compound & symmetry & functional & formation energy from the elements [eV per atom] \\
\hline
tetragonal LaY$_3$O & P4/mmm & PBEsol & -1.2 \\